1. PbGe3 (P-4m2): LAK density of states within about 0.2 eV of the Fermi level 0.093 states/eV per atom
2. ZnSiN2 (P3m1), ε_biax = +2.4% in the (0001) plane: DFT-LDA lowest optical phonon at the zone centre (negative if imaginary) 167.2 cm⁻¹
3. HfVO4 (Pmn21): GGA-PBEsol formation energy -2.97 eV per atom
4. Fe3CoNi8 (P2/m): PET-OMat-S (machine-learned potential) volume 11.0 Å³ per atom